Calculated properties

Crystal & Space group & System & Theory & Remark & Result \\
\hline
Rb4Mg3H10 & Cmce & interstitial Cu, in equilibrium with the phases into which the crystal would decompose & r2SCAN with HSE06 band edges & further charges may be stable & defect formation energy at mid-gap 1.50 eV \\
ZnMn₃O₇ & R3̄ & (011̄5) surface plane, O termination above O, Zn, O (out of MnO₂), MnO (out of MnO₂), Mn, O and MnO, from the bulk band edges & HSE06 & - & ionization energy 8.7 eV \\
monoclinic HfO2 & P21/c & interstitial N & r2SCAN with HSE06 band edges & further charges may be stable & full width at half maximum of the emission band at 300 K for electron capture at charge 0 0.77 eV \\
AlSb & F-43m & Be on Al's site, in the growth that favours it most & r2SCAN+rVV10 with HSE06 band edges & - & defect formation energy at mid-gap -0.02 eV \\
C₂H₄CuN₈O₂ & P1̄ & (0 1 0) surface plane, NH termination above N & r2SCAN+rVV10 & - & magnetization integrated within the sphere around each topmost Cu atom 0.70 Bohr magnetons \\
Cu₂ZnSiTe₂S₂ & C2 & Te vacancy (VTe), optimal growth conditions for forming the defect & r2SCAN with HSE06 band edges & - & formation energy at the VBM for charge state +2 1.63 eV; formation energy at the VBM for charge state +1 2.18 eV; formation energy at the VBM for charge state 0 2.17 eV \\
In₄Sb₃As & P4̄3m & (1 1 1) surface plane, 3 In termination above Sb₃As and, on the other side, In termination above Sb₃As & r2SCAN+rVV10 & - & mean surface excess energy per unit area 0.78 J/m^2; average isotropic surface stress (positive = tensile) 1.1 N/m \\
LiBaAs & P6̄m2 & Ba vacancy (VBa), optimal growth conditions for forming the defect & r2SCAN+rVV10 with HSE06 band edges & further charges may be stable & formation energy at the VBM for charge state +4 4.06 eV; formation energy at the VBM for charge state +3 3.79 eV; formation energy at the VBM for charge state +2 3.21 eV; formation energy at the VBM for charge state +1 3.33 eV; formation energy at the VBM for charge state 0 3.48 eV; formation energy at the VBM for charge state -2 3.65 eV \\